First-principles data

Within r²SCAN with semicore states, an O atom (bonded to 3 In and 1 Zn at 2.03 to 2.26 Å) in a-InGaZnO (In:Ga:Zn = 1:3:2) (defect-free, quenched sample 2) (remark: such values missed their lab check; a learned potential made the glass) is found to have a C_Q(¹⁷O) of -1.93 MHz.
Within HSE06 on r²SCAN geometries, an O atom (bonded to 3 Ga at 1.82 to 2.32 Å) in In-Ga-O in the amorphous phase (In:Ga at. ratio 1:5) (defect-free, quenched sample 2) (remark: such values missed their lab check; a learned potential made the glass) is found to have a C_Q(¹⁷O) of 5.20 MHz.